Simulation summary

pristine Ru(0001) against a methylated amorphous SiO$_{2}$ model of SiOCH bearing 2.8 Si-CH$_{3}$ and 1.4 OH groups per nm², initial uptake of bis(ethylcyclopentadienyl)ruthenium after the inhibitor hexafluoroacetylacetone (enol) (100 Pa; a layer with a one-molecule gap in each cell wherever it stays), precursor at 10 Pa
functional: transition-state theory on r²SCAN+rVV10 (no better than guessing on published processes)
remark: this method missed its lab check on sticking probabilities; first steps on ideal surfaces, not a film's selectivity; one patch of a glass that a learned potential made; the limits are for a further step that takes 1 s or no time; the slab may have a lower form; this approach missed its lab check on selectivity; uptake on Ru(0001) may be too high; uptake on SiOCH may be too high
lower bound on log10(r$_{uptake}$ on Ru(0001) / r$_{uptake}$ on SiOCH) at 150 °C: 18.8
upper limit of the common logarithm of the uptake rate on Ru(0001) divided by that on SiOCH, 150 °C: 22.8